| crystal | symmetry | theory | result |
|---|---|---|---|
| Sr2AlSbO6 | P4/mmm, tetragonal | HSE | energy of formation -2.53 eV per atom |
| TlMgSiTe3 | P-31m, trigonal | r2SCAN+rVV10 | volume 32.2 Å³ per atom |